Computed values

| compound | case | method | remark | result |
|---|---|---|---|---|
| gaseous TiF2(OH)2⁻ | doublet, anion of: difluorodihydroxotitanium | ωB97X-D3(BJ) | - | zero-point energy 0.788 eV; lowest harmonic wavenumber 113 cm-1; highest harmonic wavenumber 3872 cm-1 |
| gaseous AsHMe⁺ | singlet, cation of: hydrido(methyl)arsenic | ωB97X-D3(BJ) | - | zero-point energy 1.159 eV; lowest harmonic wavenumber 113 cm-1; highest harmonic wavenumber 3205 cm-1 |
| gaseous ZrCl2(NH2)2⁻ | doublet, anion of: diamidodichlorozirconium | ωB97X-D3(BJ) | - | zero-point energy 1.374 eV |
| gaseous HCO | name: formyl radical | ωB97X-D3(BJ) | - | zero-point energy 0.359 eV |
| gaseous CuCl2⁻ | singlet, anion of: copper dichloride | ωB97X-D3(BJ) | - | zero-point energy 0.055 eV |
| gaseous AlCpMe2⁻ | doublet, rearranged, anion of: (cyclopentadienyl)dimethylaluminium | ωB97X-D3(BJ) | the ion is at best metastable | zero-point energy 4.171 eV |
| gaseous W(CO)4(SMe2) | name: tetracarbonyl(dimethyl sulfide)tungsten | ωB97X-D3(BJ) | - | zero-point energy 3.043 eV |
| gaseous Ni(dmamp)⁻ | triplet, anion of: (1-dimethylamino-2-methyl-2-propoxo)nickel | ωB97X-D3(BJ) | a ground state's spin is unsure | zero-point energy 5.429 eV |
| gaseous Sn(vinyl)⁺ | singlet, cation of: vinyltin | ωB97X-D3(BJ) | - | zero-point energy 1.112 eV; lowest harmonic wavenumber 137 cm-1; highest harmonic wavenumber 3228 cm-1 |
| gaseous AsH2(NHtBu)⁺ | doublet, cation of: (tert-butylamino)arsine | ωB97X-D3(BJ) | the ion is at best metastable | zero-point energy 4.217 eV |
| gaseous CoCl2(AsH3)⁺ | quintet, cation of: (arsine)dichlorocobalt | ωB97X-D3(BJ) | a ground state's spin is unsure | zero-point energy 0.756 eV; highest harmonic wavenumber 2396 cm-1 |
| gaseous LaCl2(NCO)⁺ | doublet, cation of: dichloro(isocyanato)lanthanum | ωB97X-D3(BJ) | - | zero-point energy 0.388 eV; lowest harmonic wavenumber 39 cm-1; highest harmonic wavenumber 2215 cm-1 |